Compound & Method & Remark & Segregation energy, E_seg, with respect to the most stable bulk site in Rh (negative for attraction) [eV] \\
\hline
Si diffusion along the Σ5 (001) twist grain boundary in fcc Rh & RPBE & the same calculation in r2SCAN missed its lab check & -0.54 \\